{"compound": "SnGeSi8C10", "space_group": "Pm", "system": "+1.8% shear strain between [001] and [010]", "method": "PBEsol", "calculated direct band gap [eV]": 1.001}
{"compound": "Mn2SnTiO6", "space_group": "R3", "method": "PBE", "volume [Å3/atom]": 11.7}
{"compound": "ordered Sc0.5In0.5N", "space_group": "Cm", "method": "PET-MAD-S 1.6+D3(BJ) (machine-learned potential)", "ΔEf [eV per atom]": -1.14}
{"compound": "rock-salt aluminium nitride", "system": "biaxial ε∥ = -1%, (111) plane", "method": "r2SCAN", "E_strain [meV/atom]": 4.084, "average in-plane normal stress (+ tensile, − compressive) [GPa]": -8.098}
{"compound": "ilmenite cadmium metatitanate", "space_group": "R-3", "system": "biaxial ε∥ = -1%, (0001) plane", "method": "PBEsol", "lowest zone-centre optic mode frequency (negative when imaginary) [cm-1]": 112.4, "relative permittivity εr (electronic contribution, averaged over directions)": 5.748, "mean long-wavelength refractive index": 2.397, "Δn (ne − no)": -0.134}
{"compound": "aluminium trichloride", "space_group": "C2/m", "system": "biaxial ε∥ = -2.25%, (001) plane", "method": "PET-MAD-S 1.6+D3(BJ) (machine-learned potential)", "E_strain [meV/atom]": 7.921, "average in-plane normal stress (+ tensile, − compressive) [GPa]": -2.682}
{"compound": "SnSi5", "space_group": "P3m1", "method": "PBE", "volume [Å3/atom]": 22.8}
{"compound": "PbCd5Se6", "space_group": "P3m1", "system": "biaxial ε∥ = +2.4%, (0001) plane", "method": "LDA", "calculated band gap [eV]": 0.41}